DFT results

We ran HSE06-D3(BJ)//r2SCAN+rVV10 on the reaction SiH4(g) + H* → SiH3* + H2(g) (exchange with a surface group; the molecule's Si atom gives one of its own H atoms to the leaving group, and takes the surface's) at a surface Ge atom on H-covered Ge(110) (1.36 nm² cell) (remark: not checked against measurements; a lower path may exist) and found that its E_a (relative to the adsorbed state) is 2.37 eV, its E_TS relative to separated reactants is 2.17 eV, its energy barrier of the reverse surface reaction, from adsorbed products is 2.56 eV and its max(E_j − E_i) over all states i and later states j of the reaction path, including the desorbed state is 2.37 eV.